| formula | system | functional | remark | result |
|---|---|---|---|---|
| Si(110), with one H on each top Si atom | etch step (*Si)(*SiH)2SiH + NH3(g) → (*Si)(*SiH)SiH(NH2) + *SiH2 (NH3 breaking the Si-Si chain bond), 1.25 nm² cell | HSE06-D3(BJ)//r2SCAN+rVV10 | its k-points omit Γ, so the gap may be too wide | calculated band gap of the thin slab before the reaction step, including surface states 2.51 eV; E_HOMO − E_vac of the slab before reaction -5.54 eV; E_LUMO (slab, before reaction, vs. vacuum) -3.03 eV; calculated electronic gap of the thin slab model at the TS geometry, counting surface states 2.23 eV; calculated bandgap of the thin slab with surface states in the adsorbed-product configuration 2.48 eV |
| geminal-silanol-terminated α-quartz SiO2(0001) (9.7 OH nm⁻²) | etch step (*O)2Si(OH)2 + H2O(g) + NH3(g) → (*O)Si(OH)3 + *OH + NH3(g) (H2O breaking the Si-O back bond, with NH3 as the proton's relay), lateral cell size: 1.44 nm² | HSE06-D3(BJ)//r2SCAN+rVV10 | - | calculated band gap of the thin slab before the reaction step, including surface states 7.64 eV; E_HOMO − E_vac of the slab before reaction -9.30 eV; E_LUMO (slab, before reaction, vs. vacuum) -1.66 eV; calculated thin-slab band gap including surface states after the reaction step and removal of any gaseous product 7.53 eV; slab HOMO energy vs. vacuum after reaction, with any gas-phase product removed -9.03 eV; vacuum-referenced energy of the slab's lowest unoccupied state after reaction and desorption of any volatile product -1.50 eV |
| amorphous Si3N4 with 4.3 NH2 and 4.3 NH per nm² | etch step (*N)SiF3 + HF(g) → *NH + SiF4(g) (HF breaking the last Si-N back bond; once the site has reacted with 2 HF; the site also has a dative bond to *NH2), at the Si that starts bonded to F at 1.61, F at 1.61, F at 1.63, N at 1.73 and N at 2.15 Å, whose 1.73 Å bond breaks, 1.16 nm² cell | HSE06-D3(BJ)//r2SCAN+rVV10 | one patch of a glass that a learned potential made; one site of one small amorphous model; the saddle covers only part of the step; the surface is metastable, as it has a lower form | calculated electronic gap of the thin slab model at the TS geometry, counting surface states 4.77 eV |